First-principles data

V2MoO6 (P-31m), +2.4% biaxial strain in the (0001) plane; HSE; theoretical band gap: 0.00 eV
C4H5N3O2 (P1, no. 1), -1% uniaxial strain along [010]; rVV10; hole mass (harmonic mean over directions): 1.555 m_e; energy relative to the unstrained cell: 0.132 meV/atom; uniaxial stress, positive in tension: -0.436 GPa
ordered Ga0.2Al0.8P0.2As0.8 (R3m, no. 160), +1.12% shear strain between [1-100] and [11-20]; r²SCAN; mean distance to the nearest neighbour: 2.425 Å; shortest distance from Al to its first shell of neighbours: 2.375 Å; longest distance from Al to its first shell of neighbours: 2.458 Å
ZrHfSi (I4/mmm, no. 139); HSE; theoretical band gap: 0.00 eV